Al4C2SeS (I-4) / r²SCAN / density: 3.19 g/cm³ / energy above competing phases: 8 meV/atom / cohesive energy: 5.02 eV/atom